Simulation summary

crystal, symmetry, case, functional, remark, result
Co2PtNi4, "Imm2, orthorhombic", "(100) face, thickness t = 5.1 Å", WC, doubtful: it includes the strain energy of another functional's geometry, surface energy 2.85 J/m2
PtPd2Au, "C2/m, monoclinic", "gold-site lithium, site fraction 1/9", r²SCAN+SOC, -, density of states within about 0.4 eV of the Fermi level 1.120 states/eV per atom
potassium iododichloride, "C2/c, monoclinic", -, HSE06 hybrid DFT, -, shortest distance between two atoms 2.553 Å
Pd6Au5Al, Immm, "neutral Pd vacancy (next to 1 Al, 7 Au and 5 Pd), 24-atom cell, from the pure elements", r²SCAN+SOC, doubtful: it includes the strain energy of another functional's geometry, defect formation energy 1.06 eV
MoZnInF6, P312, -, HSE06 hybrid DFT, -, energy of formation -2.32 eV/atom
Cs3RbNa2As2, P3m1, -, DFT (PBEsol), -, mean electron mass 0.13 m_e
Sr2Rh4ZnSn3, "C222, orthorhombic", "tin-site aluminum (5-fold site), site fraction 1/9", r2SCAN meta-GGA, -, density of states within about 0.4 eV of the Fermi level 0.425 states/eV per atom
MgZn7SSe7, "Cm, monoclinic", "neutral magnesium antisite on the zinc site (site 5 of 5), 32-atom simulation cell", DFT (PBEsol), -, mean outward shift of the defect site's first shell of neighbours 0.091 Å; largest shift of a host atom 0.106 Å